With r2SCAN, we obtain for Li substituting for Zn (8-fold site) in Pd4Zn2SnGe (space group P4/mmm) (1 in 8) a density of states within about 0.4 eV of the Fermi energy of 0.367 states/eV per atom.

With PBEsol, we obtain for Fe₈V (space group I4/mmm) (remark: doubtful) a density of states within about 0.4 eV of the Fermi energy of 0.737 states/eV per atom, a near-E_F spin polarization of 15.34 % and a max. atomic spin moment m_s of 2.177 μB.

Calculations on a neutral Au vacancy in BaInAuGe2 (space group I4mm) (25-atom cell) with HSE06 yield a density of states within about 0.4 eV of the Fermi energy of 0.339 states/eV per atom.

Calculations on ruthenium triiodide (space group P6₃/mcm) with GAM (remark: doubtful: the cell's symmetry or starting geometry may have kept it from a lower structure) yield a density of states within about 0.4 eV of the Fermi energy of 0.973 states/eV per atom.

Calculations on Fe13Si3 (space group Pm-3m) with SOGGA yield a density of states within about 0.4 eV of the Fermi energy of 0.958 states/eV per atom, a near-E_F spin polarization of 14.61 % and a max. atomic spin moment m_s of 2.409 μB.

Calculations on Cd substituting for In in Mg2RuIn (space group P63/mmc) (1 in 8) with r2SCAN+rVV10 yield a density of states within about 0.4 eV of the Fermi energy of 0.501 states/eV per atom.

With BEEF-vdW, we obtain for dicopper oxide (space group P4₃2₁2) a density of states within about 0.4 eV of the Fermi energy of 0.056 states/eV per atom.

Calculations on Cr substituting for Nb in NbIr (space group P4/mmm) (1 in 16) with r2SCAN yield a density of states within about 0.4 eV of the Fermi energy of 0.721 states/eV per atom.

With WC, we obtain for a neutral vacant nickel site (Vac_Ni) in GaNiLa (space group P6₃/mmc) (24-atom simulation cell) a density of states within about 0.4 eV of the Fermi energy of 1.024 states/eV per atom.

Calculations on copper on the magnesium site (Cu_Mg) in Pt₉YMg₂ (space group P4/mmm) (substituted fraction x = 1/4) with r2SCAN yield a density of states within about 0.4 eV of the Fermi energy of 0.763 states/eV per atom.

Calculations on the neutral hafnium self-interstitial (Hfᵢ) in GaHf₄AsN₂ (space group P6̄m2) (32-atom simulation cell) with MS-PBEl yield a density of states within about 0.4 eV of the Fermi energy of 0.356 states/eV per atom.

With OFR2, we obtain for TiNb4WC4 (space group P-1) a density of states within about 0.4 eV of the Fermi energy of 0.416 states/eV per atom.

Calculations on a neutral vacant calcium site (Vac_Ca) (next to 2 Ba, 6 Ca and 4 Sr) in Ca₈Sr₃Ba₃ (space group P1̄) (28-atom simulation cell) with r2SCAN yield a density of states within about 0.4 eV of the Fermi energy of 1.291 states/eV per atom.

Calculations on CrW₄Ta₃ (space group P4/mmm) with rMS-RPBEl yield a density of states within about 0.4 eV of the Fermi energy of 0.554 states/eV per atom.

With LDA, we obtain for Ti5CuSb2 (space group C2/c) a density of states within about 0.4 eV of the Fermi energy of 1.227 states/eV per atom.

With HSE06, we obtain for neutral zirconium on the lead site (Zr_Pb) in PbZr₂C (space group P6₃/mmc) (32-atom simulation cell) a density of states within about 0.4 eV of the Fermi energy of 0.417 states/eV per atom.

Calculations on a neutral vacant oxygen site (Vac_O) (next to 2 Ni and 1 Te) in Ni₃Ag₃TeO₈ (space group C2/m) (30-atom simulation cell) with HSE06 yield a density of states within about 0.4 eV of the Fermi energy of 0.073 states/eV per atom, a total magnetic moment per cell of 10 μB and a max. atomic spin moment m_s of 1.711 μB.

Calculations on Al₂RhW (space group Cmmm) with LDA yield a density of states within about 0.4 eV of the Fermi energy of 0.556 states/eV per atom.

Calculations on Na substituting for Ni in Ni2In3 (space group P-3m1) (1 in 12) with HSE03 yield a density of states within about 0.4 eV of the Fermi energy of 0.281 states/eV per atom.

With r2SCAN, we obtain for filled skutterudite SnCo₄Sb₁₂ a density of states within about 0.4 eV of the Fermi energy of 0.317 states/eV per atom.

Calculations on Cu₃Zr₅ (space group P4/mmm) with r2SCAN yield a density of states within about 0.4 eV of the Fermi energy of 0.815 states/eV per atom.

Calculations on cerium on the molybdenum site (Ce_Mo) (site 1 of 2) in molybdenum mononitride (space group P6₃/mmc) (substituted fraction x = 1/16) with BEEF-vdW yield a density of states within about 0.4 eV of the Fermi energy of 0.428 states/eV per atom.

Calculations on gallium on the arsenic site (Ga_As) in Sc₄AsS₄ (space group I4/m) (substituted fraction x = 1/4) with r2SCAN yield a density of states within about 0.4 eV of the Fermi energy of 0.328 states/eV per atom.

Calculations on Ni substituting for Cu in Sc2Cu2In (space group P4/mbm) (1 in 12) with PBEsol yield a density of states within about 0.4 eV of the Fermi energy of 0.667 states/eV per atom.